Simulation summary

compound & space group & case & theory & remark & result \\
\hline
TiRuNiAl & F$\bar{4}$3m & - & optPBE-vdW & - & density of electronic states g(E) within roughly 0.2 eV on either side of the Fermi level 0.765 states/eV per atom; Fermi-surface average of v$_F$ 3.188 10⁵ m/s; free-carrier plasma energy averaged over all directions 4.168 eV; ρ × λ (directional average) 9.774 10⁻¹⁶ Ω m² \\
PbSi$_3$O$_8$ & P2/m & - & r²SCAN & - & lowest zone-center optical phonon frequency (negative if imaginary) 137.2 1/cm; average lattice thermal conductivity at 300 K 16.55 W/m·K; average lattice thermal conductivity of the isotopically pure crystal at 300 K 16.63 W/m·K \\
CaPd2Zn2 & I4/mmm & - & PET-MAD-S 1.6 (machine-learned potential) & - & lowest zone-center optical phonon frequency (negative if imaginary) 83.98 1/cm \\
FeIr$_7$ & Fm$\bar{3}$m & - & GGA-PBEsol & not the ground state & density of electronic states g(E) within roughly 0.2 eV on either side of the Fermi level 1.047 states/eV per atom; spin polarization near the Fermi level 29.62 %; Hill-averaged shear modulus G$_H$ 220.2 GPa; polycrystalline Young's modulus (Hill) 543.8 GPa; single-crystal elastic constant C11 563.0 GPa; single-crystal elastic constant C12 230.9 GPa \\
SrPb2O2F2 & C2/m & - & r2SCAN+rVV10 & - & average F-site bond length (2 nearest neighbors) 2.406 Å \\
MoTaN & P4/nmm & on the lattice of ZrTaN & r2SCAN+rVV10+SOC & - & density of electronic states g(E) within roughly 0.2 eV on either side of the Fermi level 0.603 states/eV per atom \\
NbTaMo$_4$ & Cmmm & [100]–[001] shear strain: +4.5% & HSE & - & density of electronic states g(E) within roughly 0.2 eV on either side of the Fermi level 0.340 states/eV per atom; energy relative to the unstrained structure 16.89 meV atom⁻¹; shear stress 7.351 GPa \\
Si$_7$C & Amm2 & - & MACE-MPA-0 (machine-learned potential) & - & volume 17.7 Å3/atom \\
TiGe$_2$O$_6$ & P$\bar{3}$1m & - & r²SCAN & - & static relative permittivity 34.8 \\
MgGa$_2$SnN$_4$ & Pmm2 & - & PET-MAD-S 1.6 (machine-learned potential) & - & compression modulus 150 GPa \\
CaMg$_2$Al$_2$N$_4$ & Cm & - & r²SCAN & - & conduction-band effective mass 0.32 mₑ \\
CdHg$_2$ZnTe$_4$ & Cm & - & r²SCAN & - & hole effective mass (harmonic mean over directions) 0.089 mₑ \\
Ta$_7$Mo & Cmmm & (010) biaxial strain, ε$_∥$ = -2.4%, ε$_⊥$ = 0 & EAM (force field) & - & energy relative to the unstrained structure 28.51 meV atom⁻¹; avg. in-plane stress (+ = tension) -11.26 GPa \\
Ti5Ir & P4/mmm & - & HSE & doubtful: it includes the strain energy of another functional's geometry & formation energy from the elements -0.35 eV per atom \\
Ga2Si2O7 & Fd-3m & - & r2SCAN+rVV10 & - & theoretical lowest direct bandgap 2.924 eV \\
defect chalcopyrite MnGa$_2$Se$_4$ & - & (001) biaxial strain, ε$_∥$ = -3.6%, ε$_⊥$ = 0 & HSE & - & net spin moment 0.71 μB/atom \\
HfGeTe & P4/nmm & - & HSE & - & formation energy from the elements -0.78 eV per atom \\
Zr$_2$Se & P$\bar{3}$m1 & cell parameters taken from Zr$_2$S & SevenNet-l3i5 (machine-learned potential) & without LO-TO splitting & maximum zone-center phonon frequency (no LO-TO splitting) 256 1/cm \\
LiRu & P-6m2 & - & GGA-PBEsol & - & volume 13.1 Å3/atom \\
Ta$_2$WGe$_6$ & C222 & - & HSE & - & volume 15.6 Å3/atom \\
Pt2PdGa & Fmmm & - & MACE-MPA-0 (machine-learned potential) & - & lowest zone-center optical phonon frequency (negative if imaginary) 45.34 1/cm \\
CaCd4Zn2 & I4/mmm & - & GGA-PBEsol & - & electrical resistivity at 300 K 14.2 μΩ cm \\
BaYSe$_2$F & P4/mmm & biaxially strained by -3% in the (001) plane & GW (G0W0 from r2SCAN) & - & theoretical electronic band gap 2.88 eV \\
Sb$_4$Se$_4$Br$_3$Cl & P3m1 & - & PET-OMat-S+D3(BJ) (machine-learned potential) & - & compression modulus 21 GPa \\